Simulation summary

- Co<sub>2</sub>S<sub>4</sub>Zn (Fd-3m, no. 227): GGA-PBE density 4.63 g/cm³, energy above competing phases 14 meV/atom, cohesive energy 3.87 eV/atom
- Ni<sub>2</sub>S<sub>6</sub>Zr<sub>3</sub> (R3, no. 146): r²SCAN magnetic moment 0.00 μB/atom
- C<sub>2</sub>LaLiN<sub>4</sub> (I4/mcm, no. 140): r2SCAN, harmonic lowest optical phonon at Γ (negative if imaginary) by r2SCAN 97 cm⁻¹, highest phonon at Γ without the LO shift by r2SCAN 2070 cm⁻¹, lowest phonon among the waves that double the cell (negative if imaginary) by r2SCAN -18 cm⁻¹, most imaginary phonon (negative, or 0 if there is none) by r2SCAN -18 cm⁻¹, top of the phonon spectrum by r2SCAN 2231 cm⁻¹
- AuBBaO<sub>3</sub> (Cmcm, no. 63): r²SCAN formation energy -2.20 eV/atom
- Bi<sub>2</sub>HgNa<sub>4</sub>O<sub>8</sub> (P2/m, no. 10): r²SCAN density 6.25 g/cm³, cohesive energy 3.39 eV/atom
- F<sub>5</sub>KMn (Immm, no. 71): HSE narrowing of the HSE06 gap on aligning the spins 0.79 eV, HSE06 gap with parallel spins 3.11 eV
- F<sub>5</sub>PbY (P2<sub>1</sub>/m, no. 11): r2SCAN+rVV10 volume 13.4 Å³/atom
- AgCrS<sub>2</sub> (R3m, no. 160): HSE calculated least direct gap 2.57 eV
- Al<sub>4</sub>F<sub>2</sub>O<sub>5</sub> (Amm2, no. 38): GGA-PBE density 3.22 g/cm³, cohesive energy 5.91 eV/atom
- BeCaF<sub>4</sub> (I4<sub>1</sub>/amd, no. 141): HSE magnetic moment 0.00 μB/atom
- BiCeF<sub>2</sub>Se<sub>2</sub> (R-3m, no. 166): r2SCAN+rVV10 (remark: the magnetic order is undecided) largest atomic moment 0.96 μB, magnetisation 0.08 T, lead of parallel spins over the best other order 0.0 meV per magnetic atom
- Li5Be2Cd3P5 (C2): r²SCAN magnetic moment 0.00 μB/atom
- Rb2CrCl4 (I4/mmm): r2SCAN+rVV10 magnetic moment 0.00 μB/atom
- Rb<sub>2</sub>S<sub>4</sub>SiZn (I-4, no. 82): r2SCAN+rVV10 formation energy -1.19 eV/atom
- Mn2(CN2)N (R-3m), (10-14) surface: r²SCAN surface energy 0.69 J/m2
- Na<sub>2</sub>Sn<sub>4</sub>Sr (Cmcm, no. 63): GGA-PBE calculated band gap 0.00 eV
- Lu2Ge2O7 (P41212): r²SCAN density 7.29 g/cm³, cohesive energy 6.12 eV/atom
- Cs3FeCl5 (Cmcm): r2SCAN+U formation energy -1.90 eV/atom
- GaK<sub>2</sub>Te<sub>4</sub>Y (P-1, no. 2): r²SCAN density 4.27 g/cm³, energy above competing phases 71 meV/atom, cohesive energy 3.41 eV/atom
- N<sub>4</sub>ReV<sub>5</sub> (P-6m2, no. 187): r²SCAN density 8.52 g/cm³, energy above competing phases 113 meV/atom, cohesive energy 6.06 eV/atom, states at Fermi level 0.32 per eV per atom
- chalcopyrite CuInS<sub>2</sub> (I-42d, no. 122): r2SCANh calculated band gap 1.09 eV [expt.: band gap 1.55 eV (chalcopyrite, direct)]
- Co<sub>2</sub>FO<sub>4</sub>P (I4<sub>1</sub>/amd, no. 141): r²SCAN largest altermagnetic splitting 0.56 eV, mean altermagnetic splitting 0.104 eV, lead of the best altermagnetic order over the best other 5.8 meV per magnetic atom
- PdSn (P6<sub>3</sub>/mmc, no. 194): the RPA on formation and cohesion (on PBEsol's orbitals) cohesive energy by the RPA 3.87 eV per atom
- CuNaS<sub>4</sub>Sc<sub>2</sub> (R3m, no. 160): r²SCAN density 3.31 g/cm³, energy above competing phases 8 meV/atom, cohesive energy 4.85 eV/atom
- Gd<sub>2</sub>Hf<sub>4</sub>O<sub>11</sub> (C222, no. 21): r²SCAN largest atomic moment 6.84 μB, magnetisation 0.00 T, lead of parallel spins over the best other order -2 meV per magnetic atom
- Nb<sub>2</sub>S<sub>2</sub>Ta<sub>3</sub> (I4/mmm, no. 139): r2SCAN+rVV10 formation energy -0.69 eV/atom
- L12 AuPd<sub>3</sub>: r2SCAN+rVV10 magnetic moment 0.18 μB/atom
- Co<sub>2</sub>Na<sub>2</sub>Ni<sub>5</sub>O<sub>14</sub> (C2, no. 5): r2SCAN+rVV10 bulk modulus 89 GPa
- H<sub>2</sub>Na<sub>2</sub>O (P4<sub>2</sub>/m, no. 84): GGA-PBE formation energy -0.84 eV/atom
- cubic Cl<sub>3</sub>CsPb: HSEsol magnetic moment 0.00 μB/atom
- Cl<sub>3</sub>MnTl (Pnma, no. 62): r2SCAN+U calculated least direct gap 4.59 eV
- BaFeH<sub>6</sub>Ti (P-6m2, no. 187): r²SCAN calculated band gap 0.00 eV